{"formula": "tetragonal Sc5Cu4Al", "sg": "P4/mmm, no. 123", "xc": "r2SCAN meta-GGA", "average DOS within approximately ±0.2 eV of the Fermi level [states/eV per atom]": 0.650, "G_VRH [GPa]": 45.65, "polycrystalline Young's modulus (Hill) [GPa]": 117.5, "elastic constant C11 [GPa]": 133.7, "elastic constant C12 [GPa]": 66.70, "elastic constant C13 [GPa]": 74.81}